Simulation summary

DFT (PBEsol) predicts that a neutral Si vacancy defect (v_Si) in AlHf2Si2 in Immm, #71 (30-atom cell, chemical potentials of the pure elements) has a defect formation energy of 1.60 eV. AM05 predicts that a (11-20)-oriented surface of CrAuTe2 in R-3m, #166 (5.9 Å thick) has a work function of 4.79 eV. HSE06+D3(BJ) predicts that PdPt2Te4Se2 in Cm, #8 has a density of states within about 0.4 eV of the Fermi level of 0.268 states/eV per atom and an energy of mixing from Pt2PdTe6 and Pt2PdSe6 in the P-31m structure of 13.40 meV/atom. hybrid DFT (HSE06) predicts that a Rh dopant on a Si site (Rh_Si) in CaF2-type NiSi2 (1 out of 32) (remark: doubtful: it includes the strain energy of another functional's geometry) has a substitution energy of -2.12 eV. hybrid DFT (HSE06) predicts that a (100) film of Zn3Au2Sc2 (~9 Å thick, indexed on the ordered crystal's axes) has a work function of 3.64 eV. r²SCAN+D3(BJ)-ATM+SOC gives a neutral Te interstitial in HgZn2Te3 in Pm (24-atom cell, from the pure elements) a defect formation energy of 2.47 eV. hybrid DFT (HSE06) predicts that a (001) film of CrHfP (about 8 Å thick, with zirconium in place of the outermost hafnium) has a calculated band gap of 0.00 eV. DFT (r2SCAN) gives a Pt dopant on an Au site (Pt_Au) (site 3 of 3) in Au2NiSc3 in P-3m1, #164 (25% Pt-doped) a density of states within about 0.4 eV of the Fermi level of 0.667 states/eV per atom.